DFT results

dititanium nitride (Ti<sub>2</sub>N) in P4<sub>2</sub>/mnm, #136, vacancy-assisted tantalum migration, substituting for Ti, as a complex with a vacant Ti site by RPBE on r²SCAN geometries (remark: the same calculation in r2SCAN missed its lab check) → activation energy of diffusion at a fixed vacancy concentration 2.81 eV
magnesium monoxide (MgO), phosphorus substituting for magnesium by HSE06 (remark: the host's gap may be too narrow) → transition level above valence band (+3/+1) 3.39 eV, transition level below conduction band (+3/+1) 3.15 eV
bare Ru(0001), surface Ru atom (bonded to 9 Ru, and to Ti of the adsorbate; 0.1 Å below the adsorbate-free surface's top heavy atom) beside intact adsorbed TiCl4, coverage 0.99 per nm² by PBEsol ΔSCF on r²SCAN+rVV10 geometries (remark: its lab check passed, but had no case like this) → core-level Ru 3d5/2 binding energy (from the Fermi level, calibrated to one measured line) 279.53 eV, core-level Ru 3d5/2 binding-energy shift (relative to the substrate's own line) -0.46 eV
rhodium aluminide (RhAl) in Pm-3m, #221, freestanding 1.12-nm-thick (111)-oriented thin film, 13 atomic planes, top and bottom surfaces terminated by aluminum by RPBE on rescaled r²SCAN geometries (remark: this method missed its lab check on elements' work functions) → work function 4.44 eV
cobalt metal (Co) in P6<sub>3</sub>/mmc, #194, uniaxial tension along [2-1-10] superimposed on a constant hydrostatic pressure of 8 GPa, other stress components relaxed, stress and strain relative to the hydrostatic state by PBEsol (remark: not checked against measurements; the functionals may not fail in the same way) → ideal tensile strength (first peak of the true stress) 15.1 GPa, engineering tensile strain at the peak stress 8.4 %
amorphous InGaZnO4 (cooled at 3 K/ps), O atom (bonded to 2 In and 1 Zn; 2.66 Å from the defect) at interstitial H (charge -1; as H on metal; nearest metals Zn at 1.6 Å, Zn at 1.7 Å, Ga at 2.7 Å, In at 2.9 Å and In at 3.3 Å) by HSE06 on r²SCAN geometries (remark: such values missed their lab check; a learned potential made the glass; usually not the lowest form at this charge) → quadrupole coupling C_Q of ¹⁷O 4.91 MHz
the reaction HCHO* → CH2* + O* on Si-terminated CoSi2(111) precovered with 16.1 Si per nm², 1.12 nm² cell by optB88-vdW//rev-vdW-DF2 (remark: the same calculation in rev-vdW-DF2 missed its lab check on clean surfaces' barriers) → activation barrier from the adsorbed reactant 1.16 eV, reverse activation barrier from the separately adsorbed products 0.92 eV, energy of the transition state relative to the gas-phase reactant -0.35 eV, energy of the transition state less that on the clean surface, both relative to the gas 0.34 eV
OsAl in Pm-3m, #221, nitrogen in an interstitial position, NH<sub>3</sub> and H<sub>2</sub> partial pressures of 1 bar each, compound formation neglected by r2SCAN (remark: not checked against measurements) → log10 of the solubility in N atoms per host atom (100 °C) -21.6, log10 of the solubility in N atoms per host atom (400 °C) -11.4, log10 of the solubility in N atoms per host atom (800 °C) -6.5
single Nb atom on a freestanding h-BN sheet, one layer thick, with one N atom removed by rev-vdW-DF2 on r²SCAN+rVV10 geometries (remark: the same calculation in r2SCAN+rVV10 missed its lab check; a lower state that displaces an atom of the sheet isn't counted) → binding energy (at its deepest site, against the free atom, positive if bound) 4.29 eV, energy relative to an adatom on the pristine sheet (at its deepest site) -3.26 eV
bromellite (beryllium monoxide), antimony substituting for beryllium by HSE06 (remark: a charge may not be stable; the host's gap may be too narrow) → transition level above valence band (-2/-3) 7.61 eV, transition level below conduction band (-2/-3) 1.96 eV
amorphous gallium zinc oxide with an atomic Ga:Zn ratio of 1:5, Ga atom (neighbours O at 1.81, 1.84, 1.86 and 1.89 Å; nearest metal Zn at 2.83 Å; 3.3 Å from the defect) at interstitial H (charge 0; as H on metal; nearest metals Zn at 1.6 Å, Zn at 1.7 Å, Zn at 2.6 Å, Zn at 2.7 Å and Ga at 3.3 Å) by r2SCAN (remark: a learned potential made the glass; the structure isn't a minimum in HSE06; this method's Ga and In couplings were 30 to 70% too small in two measured radicals; the isotropic part lacks core polarization; this form is never the stable one in HSE06) → isotropic ⁶⁹Ga hyperfine coupling -18.7 MHz, principal ⁶⁹Ga hyperfine value (smallest in size) -17.5 MHz, principal ⁶⁹Ga hyperfine value (middle in size) -19.1 MHz, principal ⁶⁹Ga hyperfine value (largest in size) -19.6 MHz
MgAu2Ga in P63/mmc, r2SCAN structure by r2SCAN → product ρλ of resistivity and mean free path (constant mean free path, along a) 11.4 ×10⁻¹⁶ Ω m², product ρλ of resistivity and mean free path (constant mean free path, along c) 26.2 ×10⁻¹⁶ Ω m², product ρλ of resistivity and mean free path (constant mean free path, from the conductivity's mean over directions) 14.1 ×10⁻¹⁶ Ω m²